Simulation summary

Formula  Functional  Remark  Result
freestanding 2H-WS2 (monolayer, 4% biaxial tensile strain) with one adsorbed Au atom  rev-vdW-DF2  not checked against measurements  formation energy when neutral (from fcc Au) 2.52 eV
Co_W-V_Se defect pair in a free-standing 2H-WSe2 monolayer  DFT-HSE06  a hybrid suits the metal reservoir poorly; not checked against measurements  formation energy when neutral (from hcp Co, bcc W and solid Se) 4.89 eV
vacancy of S beside a vacancy of S across the layer in free-standing monolayer 2H-MoS2  r2SCAN+rVV10  not checked against measurements  formation energy when neutral (from α-S) 5.84 eV; formation energy when neutral (Mo-rich) 3.06 eV; formation energy when neutral (S-rich) 5.84 eV
Nb_Mo point defect in suspended monolayer 2H-MoTe2  DFT-HSE06  a lower bound, as the guest's own compounds aren't counted; not checked against measurements  formation energy when neutral (Mo-rich, with Nb from bcc Nb) -0.57 eV; formation energy when neutral (Te-rich, with Nb from bcc Nb) -1.57 eV